## (0001)-oriented β-Si3N4 with surface concentrations of 6.0 × 10¹⁴ OH/cm² and 6.0 × 10¹⁴ NH/cm², C atom (in C11H24N3Zr; bonded to H, 2 C and Zr; one of 5 alike) of reacted ZrCp(NMe2)3 (turned into C11H24N3Zr (with H from the slab, on O)), coverage 0.67 per nm²
r2SCAN on r2SCAN+rVV10 geometries results
remark: the surface is metastable, as it has a lower form; other products may be lower
net Bader charge of the carbon atom in the ground state: -0.16 e
Bader charge on core-ionised C, counting the hole's positive charge: -1.27 e
core-hole-induced increase in the adsorbate's Bader electron count (overestimates CT): 0.09
difference between the highest and lowest initial-state C 1s shifts of like atoms: 0.20 eV

## zinc blende AlN with C on 4.17% of the anion sites and O on 4.17% of the anion sites, stress-free, Al48C2N44O2 cell
r2SCAN results
remark: the same calculation in HSE06 missed its lab check
calculated band gap E_g (counting any defect levels): 3.02 eV

## the reactant complex of the gas-phase ligand exchange HfH2I2 + SiH4 → HfH3I + SiH3I, singlet
PBE0-D3(BJ)//ωB97X-D3(BJ) results
remark: not checked against measurements
enthalpy minus the summed enthalpies of the isolated reactants, all at 298 K: -44.4 kJ/mol

## Nb diffusion along the (10-12)[1-210] symmetric tilt grain boundary in hcp Ru
r2SCAN results
remark: this method missed its lab check
ΔE for moving the solute from its most stable bulk Ru site to the segregation site (negative = downhill): -0.59 eV